Calculated properties

Crystal & Theory & W-O distance (new bond in the first product) [Å] & W-O Mayer bond order (new bond in the first product) & Hirshfeld charge on the W in the first product [e] & H-Cl distance (new bond in the second product) [Å] & H-Cl Mayer bond order (new bond in the second product) \\
\hline
reaction of WOCl₄ with CH₃OH to form WO(CH₃O)Cl₃ and HCl in the gas phase & ωB97X-D3(BJ) & 1.84 & 1.21 & 0.73 & 1.28 & 0.99 \\